Computed values

Crystal	Symmetry	Method	Result
bixbyite In₂O₃	Ia3̄	r2SCAN	n(In 5s) per atom summed over filled states 0.6; occupied In 5s band centre relative to the VBM -4.48 eV; n(In 5p) per atom summed over filled states 0.7; occupied In 5p band centre relative to the VBM -2.67 eV; n(O 2p) per atom summed over filled states 4.9; occupied O 2p band centre relative to the VBM -1.90 eV
C₄H₁₄Cl₂N₂Pd	P2₁/c	r²SCAN+rVV10	n(C 2p) per atom summed over filled states 3.2; occupied C 2p band centre relative to the VBM -5.26 eV; n(Cl 3p) per atom summed over filled states 5.6; occupied Cl 3p band centre relative to the VBM -1.94 eV